According to the study of doping limits (r2SCAN, against HSE06's band edges), Cu3TaSe2S2 (Cmm2) has a CBM energy minus n-type Fermi-level pinning energy of 0.80 eV, a p-type doping limit above the VBM of -0.34 eV and a larger of the n-type and p-type doping limits of 0.80 eV. According to the study of doping limits (r2SCAN, against HSE06's band edges), tetragonal silver indium telluride (I-42d) has a CBM energy minus n-type Fermi-level pinning energy of -0.012 eV and a p-type doping limit above the VBM of -0.14 eV. According to the study of doping limits (r2SCAN+rVV10, against HSE06's band edges), 2H-zinc(II) selenide has a CBM energy minus n-type Fermi-level pinning energy of 0.02 eV and a p-type doping limit above the VBM of -0.66 eV. According to the study of doping limits (r2SCAN+rVV10, against HSE06's band edges), tetragonal gallium aluminum antimonide (Ga2AlSb3) (I-4m2) has a CBM energy minus n-type Fermi-level pinning energy of -0.03 eV, a p-type doping limit above the VBM of -0.70 eV and a larger of the n-type and p-type doping limits of -0.03 eV. According to the study of doping limits (r2SCAN, against HSE06's band edges), cubic calcium yttrium oxide (CaY2O4) (Fd-3m) has a CBM energy minus n-type Fermi-level pinning energy of 0.40 eV and a p-type doping limit above the VBM of 1.89 eV. At the the study of doping limits (r2SCAN, against HSE06's band edges) level, monoclinic indium tin sulfide (In2Sn3S7) (P2_1/m) shows a CBM energy minus n-type Fermi-level pinning energy of 0.604 eV and a p-type doping limit above the VBM of 0.56 eV. At the the study of doping limits (r2SCAN+rVV10, against HSE06's band edges) level, tetragonal Mg4Te3Se (P-4m2) shows a CBM energy minus n-type Fermi-level pinning energy of -0.35 eV and a p-type doping limit above the VBM of 0.33 eV. At the the study of doping limits (r2SCAN, against HSE06's band edges) level, orthorhombic lithium aluminum selenide (Pna2_1) shows a CBM energy minus n-type Fermi-level pinning energy of 0.82 eV and a p-type doping limit above the VBM of 0.57 eV. According to the study of doping limits (r2SCAN, against HSE06's band edges), tetragonal copper mercury gallium selenide (CuHg2GaSe4) (I-4) has a CBM energy minus n-type Fermi-level pinning energy of -0.37 eV and a p-type doping limit above the VBM of 0.17 eV. At the the study of doping limits (r2SCAN+rVV10, against HSE06's band edges) level, rhombohedral terbium cobalt iodide (Tb7CoI12) (R-3) shows a CBM energy minus n-type Fermi-level pinning energy of -0.494 eV and a p-type doping limit above the VBM of -1.30 eV. At the the study of doping limits (r2SCAN+rVV10, against HSE06's band edges) level, Mg2Ga2Te2S3 (P-3m1) shows a CBM energy minus n-type Fermi-level pinning energy of 0.024 eV and a p-type doping limit above the VBM of 0.60 eV. According to the study of doping limits (r2SCAN, against HSE06's band edges), rhombohedral GaHgSbTe (R3m) has a CBM energy minus n-type Fermi-level pinning energy of -0.39 eV, a p-type doping limit above the VBM of 0.17 eV and a larger of the n-type and p-type doping limits of 0.17 eV.